Computed values

At the r²SCAN-L level, Zr₃Ti₃Te₄ in Amm2, no. 38 (ε_[100] = +1%, uniaxial) (remark: doubtful) shows a density of states within about 0.2 eV of the Fermi energy of 0.521 states/eV per atom.
According to optB88-vdW, RhCuAl₃ in I4mm, no. 107 (in the unit cell of AgCuAl₃) has a density of states within about 0.2 eV of the Fermi energy of 0.396 states/eV per atom.
According to r2SCAN meta-GGA, Nb₂TiAu₂ in I4/mmm, no. 139 (in the unit cell of Nb₂VAu₂) has a density of states within about 0.2 eV of the Fermi energy of 0.845 states/eV per atom, a direction-averaged Drude plasma frequency of 4.397 eV, a ħω_p,ab of 4.904 eV, a ħω_p,c of 3.146 eV, a ρ × λ (directional average) of 10.39 10⁻¹⁶ Ω m² and a (ρλ)_ab of 8.421 10⁻¹⁶ Ω m².
At the DFT-LDA level, YGa2 in Cmcm (on the lattice of ScGa2) shows a density of states within about 0.2 eV of the Fermi energy of 0.477 states/eV per atom.
According to r²SCAN+rVV10, RhNiZn₂ in P4/mmm, no. 123 has a density of states within about 0.2 eV of the Fermi energy of 0.344 states/eV per atom and an average electron speed at the Fermi level of 5.224 10⁵ m/s.
According to DFT-LDA, BaCuSn3 in I4mm (+1% biaxial strain in the (100) plane, other dimensions held) has a density of states within about 0.2 eV of the Fermi energy of 0.297 states/eV per atom.
At the HSE06 hybrid DFT level, W₄Nb₃Mo in Cm, no. 8 (biaxially strained by +1.5% in the (001) plane) shows a density of states within about 0.2 eV of the Fermi energy of 0.424 states/eV per atom, an energy relative to the unstrained structure of 8.582 meV per atom and an average in-plane stress (tensile positive) of 5.615 GPa.
According to r2SCAN meta-GGA, Re₂N in P6₃/mmc, no. 194 has a density of states within about 0.2 eV of the Fermi energy of 0.341 states/eV per atom.